Simulation summary

At the LAK on r²SCAN geometries level, an H atom (neighbours Zn at 1.71 Å (which has 3 O), Zn at 1.86 Å (3 O); nearest O at 2.61 and 2.64 Å) at an O vacancy holding two H (charge 0; as two H on metals; the missing O was bonded to 1 In and 3 Zn; nearest metals Zn at 1.9 Å, In at 2.0 Å, Zn at 2.1 Å, Zn at 2.9 Å and Zn at 3.1 Å) in low-density a-InGaZnO$_{4}$ (ρ = 4.75 g/cm³) (remark: such values missed their lab check, which had only other elements; a learned potential made the glass) shows a nuclear quadrupole coupling constant C_Q of ²H of 0.031 MHz and a quadrupole asymmetry parameter η of 0.85. According to r²SCAN, an H atom (of a hydroxyl; nearest O at 0.994 and 1.69 Å; its O has Ga at 1.86 Å (which has 4 O), Ga at 1.96 Å (5 O)) at interstitial H (charge +1; as a hydroxyl; nearest metals Ga at 2.4 Å, Ga at 2.5 Å, Ga at 2.6 Å, Ga at 2.7 Å and Ga at 3.2 Å) in Ga$_{2}$O$_{3}$ (amorphous) (remark: such values missed their lab check, which had only other elements; a learned potential made the glass) has a nuclear quadrupole coupling constant C_Q of ²H of 0.204 MHz and a quadrupole asymmetry parameter η of 0.05. At the LAK on r²SCAN geometries level, an H atom (of a hydroxyl; nearest O at 0.976 and 2.23 Å; its O has Ga at 1.96 Å (which has 5 O), In at 2.37 Å (5 O), In at 2.40 Å (6 O)) at interstitial H (charge +1; as a hydroxyl; nearest metals Ga at 2.4 Å, In at 2.6 Å, In at 2.7 Å, In at 3.0 Å and Ga at 3.3 Å) in amorphous multicomponent oxide with In, Ga and Zn cations in a mole ratio of 2:2:1 (remark: such values missed their lab check, which had only other elements; a learned potential made the glass; includes a lasting rearrangement of the glass) shows a nuclear quadrupole coupling constant C_Q of ²H of 0.266 MHz and a quadrupole asymmetry parameter η of 0.05. According to r²SCAN, an H atom (neighbours In at 1.73 Å (which has 3 O), Zn at 1.91 Å (4 O); nearest O at 2.31 and 2.60 Å) at interstitial H (charge -1; as H on metal; nearest metals In at 1.7 Å, Zn at 1.9 Å, Ga at 2.3 Å, Ga at 2.9 Å and In at 3.3 Å) in amorphous multicomponent oxide with In, Ga and Zn cations in a mole ratio of 1:3:2 (remark: such values missed their lab check, which had only other elements; a learned potential made the glass; usually not the lowest form at this charge) has a nuclear quadrupole coupling constant C_Q of ²H of 0.073 MHz and a quadrupole asymmetry parameter η of 0.21. At the HSE06 on r²SCAN geometries level, an H atom (of a hydroxyl; nearest O at 1.004 and 1.61 Å; its O has In at 2.13 Å (which has 6 O), In at 2.18 Å (6 O), In at 2.51 Å (5 O)) at interstitial H (charge -1; as a hydroxyl; nearest metals In at 2.8 Å, In at 2.8 Å, In at 2.9 Å, In at 3.0 Å and In at 3.1 Å) in amorphous multicomponent oxide with In, Ga and Zn cations in a mole ratio of 2:1:1 (remark: such values missed their lab check, which had only other elements; a learned potential made the glass; it may ionize in a larger cell; metals trap two of the electrons, and in HSE06 such forms are almost never as stable as charge +1; includes a lasting rearrangement of the glass) shows a nuclear quadrupole coupling constant C_Q of ²H of 0.186 MHz and a quadrupole asymmetry parameter η of 0.05. According to r²SCAN, an H atom (neighbours In at 1.89 Å (which has 5 O), In at 1.90 Å (4 O); nearest O at 2.42 and 2.44 Å) at interstitial H (charge -1; as H on metal; nearest metals In at 1.9 Å, In at 1.9 Å, In at 2.6 Å, In at 2.6 Å and In at 3.8 Å) in In$_{2}$O$_{3}$ (amorphous) (remark: such values missed their lab check, which had only other elements; a learned potential made the glass; usually not the lowest form at this charge) has a nuclear quadrupole coupling constant C_Q of ²H of 0.045 MHz and a quadrupole asymmetry parameter η of 0.48. According to HSE06 on r²SCAN geometries, an H atom (of a hydroxyl; nearest O at 1.002 and 1.61 Å; its O has Zn at 1.98 Å (which has 5 O), Zn at 2.05 Å (4 O), In at 2.33 Å (6 O)) at interstitial H (charge +1; as a hydroxyl; nearest metals Zn at 2.2 Å, Zn at 2.4 Å, Zn at 2.5 Å, Ga at 2.5 Å and In at 2.7 Å) in amorphous multicomponent oxide with In, Ga and Zn cations in a mole ratio of 1:1:2 (remark: such values missed their lab check, which had only other elements; a learned potential made the glass) has a nuclear quadrupole coupling constant C_Q of ²H of 0.186 MHz and a quadrupole asymmetry parameter η of 0.03. According to r²SCAN, an H atom (neighbours Zn at 1.64 Å (which has 3 O), Zn at 1.75 Å (3 O); nearest O at 2.64 and 2.97 Å) at an O vacancy holding one H (charge +1; as H on metal; the missing O was bonded to 4 Zn; nearest metals Zn at 1.7 Å, Zn at 2.0 Å, Zn at 2.4 Å, Zn at 2.6 Å and Zn at 3.4 Å) in amorphous In-Zn oxide (In:Zn = 1:3) (remark: such values missed their lab check, which had only other elements; a learned potential made the glass; includes a lasting rearrangement of the glass) has a nuclear quadrupole coupling constant C_Q of ²H of 0.046 MHz and a quadrupole asymmetry parameter η of 0.71. According to HSE06 on r²SCAN geometries, an H atom (of a hydroxyl; nearest O at 0.970 and 2.39 Å; its O has Ga at 1.91 Å (which has 5 O), Zn at 1.97 Å (3 O)) at interstitial H (charge -1; as a hydroxyl; nearest metals Ga at 2.4 Å, Zn at 2.4 Å, Zn at 2.7 Å, Zn at 3.1 Å and Zn at 3.2 Å) in amorphous Ga-Zn oxide (Ga:Zn = 1:1) (remark: such values missed their lab check, which had only other elements; a learned potential made the glass; metals trap two of the electrons, and in HSE06 such forms are almost never as stable as charge +1; includes a lasting rearrangement of the glass) has a nuclear quadrupole coupling constant C_Q of ²H of 0.287 MHz and a quadrupole asymmetry parameter η of 0.08. According to LAK on r²SCAN geometries, an H atom (neighbours In at 1.91 Å (which has 5 O), In at 2.23 Å (4 O); nearest O at 2.62 and 2.64 Å) at an O vacancy holding one H (charge +1; as H on metal; the missing O was bonded to 3 In and 1 Ga; nearest metals In at 2.1 Å, Ga at 2.2 Å, In at 2.3 Å, In at 2.7 Å and Zn at 3.0 Å) in amorphous multicomponent oxide with In, Ga and Zn cations in a mole ratio of 4:1:1 (remark: such values missed their lab check, which had only other elements; a learned potential made the glass) has a nuclear quadrupole coupling constant C_Q of ²H of 0.023 MHz and a quadrupole asymmetry parameter η of 0.15. According to HSE06 on r²SCAN geometries, an H atom (neighbours Ga at 1.60 Å (which has 3 O), Zn at 1.91 Å (3 O); nearest O at 2.45 and 2.60 Å) at interstitial H (charge -1; as H on metal; nearest metals Ga at 1.6 Å, Zn at 1.9 Å, Zn at 2.6 Å, Ga at 2.7 Å and Ga at 3.1 Å) in amorphous multicomponent oxide with In, Ga and Zn cations in a mole ratio of 1:3:6 (remark: such values missed their lab check, which had only other elements; a learned potential made the glass; usually not the lowest form at this charge) has a nuclear quadrupole coupling constant C_Q of ²H of 0.076 MHz and a quadrupole asymmetry parameter η of 0.06. According to HSE06 on r²SCAN geometries, an H atom (of a hydroxyl; nearest O at 0.971 and 2.07 Å; its O has Ga at 1.88 Å (which has 5 O), In at 2.21 Å (6 O)) at interstitial H (charge +1; as a hydroxyl; nearest metals Ga at 2.4 Å, In at 2.4 Å, Zn at 2.5 Å, Ga at 2.6 Å and Ga at 2.9 Å) in amorphous multicomponent oxide with In, Ga and Zn cations in a mole ratio of 2:3:1 (remark: such values missed their lab check, which had only other elements; a learned potential made the glass) has a nuclear quadrupole coupling constant C_Q of ²H of 0.279 MHz and a quadrupole asymmetry parameter η of 0.07. According to HSE06 on r²SCAN geometries, an H atom (neighbours Ga at 1.68 Å (which has 4 O); nearest O at 2.47 and 2.66 Å) at an O vacancy holding two H (charge 0; as two H on metals; the missing O was bonded to 1 In and 2 Ga; nearest metals Ga at 1.8 Å, In at 2.1 Å, Ga at 2.9 Å, Ga at 3.0 Å and Ga at 3.3 Å) in non-crystalline In-Ga oxide of metal composition In:Ga = 1:1 (remark: such values missed their lab check, which had only other elements; a learned potential made the glass; includes a lasting rearrangement of the glass) has a nuclear quadrupole coupling constant C_Q of ²H of 0.049 MHz and a quadrupole asymmetry parameter η of 0.20. According to r²SCAN, an H atom (of a hydroxyl; nearest O at 0.969 and 2.11 Å; its O has Zn at 1.98 Å (which has 5 O), Ga at 2.11 Å (5 O), Ga at 2.18 Å (5 O)) at interstitial H (charge +1; as a hydroxyl; nearest metals Ga at 2.4 Å, Zn at 2.4 Å, Ga at 2.6 Å, Ga at 3.1 Å and Ga at 3.2 Å) in non-crystalline Ga-Zn oxide of metal composition Ga:Zn = 5:1 (remark: such values missed their lab check, which had only other elements; a learned potential made the glass) has a nuclear quadrupole coupling constant C_Q of ²H of 0.287 MHz and a quadrupole asymmetry parameter η of 0.04. According to HSE06 on r²SCAN geometries, an H atom (neighbours In at 1.87 Å (which has 5 O), In at 2.19 Å (5 O); nearest O at 2.41 and 2.63 Å) at interstitial H (charge -1; as H on metal; nearest metals In at 1.9 Å, In at 2.2 Å, In at 2.6 Å, In at 3.2 Å and In at 3.3 Å) in amorphous multicomponent oxide with In, Ga and Zn cations in a mole ratio of 10:1:1 (remark: such values missed their lab check, which had only other elements; a learned potential made the glass; usually not the lowest form at this charge) has a nuclear quadrupole coupling constant C_Q of ²H of 0.034 MHz and a quadrupole asymmetry parameter η of 0.31. At the r²SCAN level, an H atom (neighbours Zn at 1.83 Å (which has 4 O), In at 1.88 Å (5 O); nearest O at 2.54 and 2.62 Å) at interstitial H (charge -1; as H on metal; nearest metals Zn at 1.8 Å, In at 1.9 Å, Zn at 2.4 Å, In at 3.3 Å and Zn at 3.4 Å) in amorphous In-Ga-Zn oxide (In:Ga:Zn = 2:1:2) (remark: such values missed their lab check, which had only other elements; a learned potential made the glass; usually not the lowest form at this charge) shows a nuclear quadrupole coupling constant C_Q of ²H of 0.048 MHz and a quadrupole asymmetry parameter η of 0.14.